Calculated properties

- SrPdAl₃ (space group I4mm), (100) facet, 10.8-Å-thick slab: optB86b-vdW (remark: doubtful) density of states within about 0.2 eV of the Fermi level 0.551 states/eV per atom
- V₈Sn (space group I4/mmm), (101) facet, 11.5-Å-thick slab: r²SCAN+SOC density of states within about 0.2 eV of the Fermi level 1.044 states/eV per atom
- Y₂Hf₂N₃ (space group C2/m), (001) facet, 16.4-Å-thick slab: DFT-HSE06 density of states within about 0.2 eV of the Fermi level 0.324 states/eV per atom
- RhCoCuAl3 (space group Amm2), (010) surface, 6.2 Å film: DFT-HSE06 density of states within about 0.2 eV of the Fermi level 0.243 states/eV per atom
- YFe₄Ge₂ (space group P4₂/mnm), (100) facet, 10.7-Å-thick slab: DFT-PBEsol density of states within about 0.2 eV of the Fermi level 0.771 states/eV per atom, spin polarisation near the Fermi level -14.57 %, largest spin moment on one atom 2.076 μB
- MnIr₃Al₂ (space group P3̄m1), (101̄0) facet, 3.7-Å-thick slab: r²SCAN+SOC density of states within about 0.2 eV of the Fermi level 0.919 states/eV per atom, largest spin moment on one atom 3.664 μB, largest orbital moment on one atom, in size 0.073 μB
- TiV₂ (space group P6₃/mmc), (101̄0) facet, 4.3-Å-thick slab: DFT-r2SCAN density of states within about 0.2 eV of the Fermi level 1.301 states/eV per atom
- Ti₃FeIr₂ (space group P4/mmm), (110) facet, 10.3-Å-thick slab: DFT-PBEsol density of states within about 0.2 eV of the Fermi level 0.891 states/eV per atom
- La₃Co₃Sb (space group P6₃/m), (0001) facet, 6.4-Å-thick slab: DFT-PBEsol density of states within about 0.2 eV of the Fermi level 0.736 states/eV per atom, largest spin moment on one atom 0.000 μB
- BaLa₄ (space group I4/mmm), (101) facet, 11.0-Å-thick slab: DFT-PBEsol density of states within about 0.2 eV of the Fermi level 1.629 states/eV per atom
- Sr₄CaZn (space group P4/mmm): DFT-PBEsol density of states within about 0.2 eV of the Fermi level 1.134 states/eV per atom, shear modulus (Hill average) 10.47 GPa, Young's modulus (Hill average) 25.95 GPa, elastic constant C11 37.86 GPa, elastic constant C12 1.46 GPa, elastic constant C13 11.57 GPa
- MoNi2 (space group Cmcm), (001) surface, 4.2 Å film: WC density of states within about 0.2 eV of the Fermi level 1.015 states/eV per atom
- Mn₂Ge, (10-10) film, ~14 Å thick, outermost Mn replaced by Ni: BLYP density of states within about 0.2 eV of the Fermi level 0.886 states/eV per atom, spin polarisation near the Fermi level -1.24 %, largest spin moment on one atom 2.574 μB
- PdPtGe (space group P3m1), (112̄0) facet, 4.1-Å-thick slab: DFT (LDA) (remark: doubtful) density of states within about 0.2 eV of the Fermi level 0.622 states/eV per atom
- TiW₂NbO₈ (space group Imm2), (010) facet, 10.3-Å-thick slab: TM density of states within about 0.2 eV of the Fermi level 0.422 states/eV per atom
- Co₂Pt₂NiAl, (010) film, thickness ≈ 7 Å, indices referred to the ordered cell: DFT-r2SCAN density of states within about 0.2 eV of the Fermi level 0.696 states/eV per atom, spin polarisation near the Fermi level -43.38 %, largest spin moment on one atom 2.082 μB
- Fe₂Al, (0001) film, ~10 Å thick ({111} of the parent cubic lattice), outermost Fe replaced by Cr: DFT-HSE06 density of states within about 0.2 eV of the Fermi level 0.309 states/eV per atom, spin polarisation near the Fermi level 16.35 %, largest spin moment on one atom 3.898 μB
- FePd₂Zn (space group P4/mmm), (110) facet, 3.9-Å-thick slab: HSE12s density of states within about 0.2 eV of the Fermi level 0.348 states/eV per atom, spin polarisation near the Fermi level -20.18 %, largest spin moment on one atom 3.636 μB
- CuAu₅Sn₄ (space group I4), (110) facet, 11.8-Å-thick slab: BLYP density of states within about 0.2 eV of the Fermi level 0.336 states/eV per atom
- InTeS (space group Cmcm), (100) facet, 7.8-Å-thick slab: mBEEF (remark: doubtful) density of states within about 0.2 eV of the Fermi level 0.329 states/eV per atom
- Nb₄B₂SnAs (space group P6̄m2), (112̄0) facet, 5.0-Å-thick slab: SOGGA density of states within about 0.2 eV of the Fermi level 0.557 states/eV per atom
- V₃C₂ (space group Cmcm), (010) facet, 4.6-Å-thick slab: DFT-r2SCAN density of states within about 0.2 eV of the Fermi level 0.757 states/eV per atom
- MgSc₄Zr (space group P4/mmm): r²SCAN-L density of states within about 0.2 eV of the Fermi level 1.480 states/eV per atom
- NiAgBi₂ (space group P3̄m1), (112̄0) facet, 12.9-Å-thick slab: OFR2 (remark: doubtful) density of states within about 0.2 eV of the Fermi level 0.455 states/eV per atom